gaseous SiH3Cl, name: chlorosilane by ωB97M-V//ωB97X-D3(BJ) -> vertical ionization energy 11.62 eV, adiabatic ionization energy 11.20 eV
zincite (ZnO), Al_Zn-v_Zn pair, charge 0, spin 1/2, about C1 symmetry, nucleus: O with 4 Zn at 1.97 to 1.99 Å, 3.0 Å from the atom with the most spin by DD-PBE0 on HSE06 geometries -> isotropic ¹⁷O hyperfine coupling a -3.71 MHz, axial ¹⁷O hyperfine coupling b (A∥ = a + 2b) -5.64 MHz, quadrupole coupling eQVzz/h of ¹⁷O -0.49 MHz, net spin on the atom (in its Voronoi cell) 0.030 electrons